DFT results

| formula | case | theory | remark | core-level Si 2p3/2 binding-energy shift (relative to Si bonded to F and 3 C in gaseous SiMe3F, after adding the adsorbate-free surface's work function) [eV] |
|---|---|---|---|---|
| O-precovered Ru(0001) (0.25 ML, hcp sites, 2×2) | Si atom (bonded to F and 3 C) of intact adsorbed SiMe3F, θ = 0.99 nm⁻² | RPBE ΔSCF on r2SCAN+rVV10 geometries | not checked against measurements; the hole is probably overscreened in this small cell | -0.32 |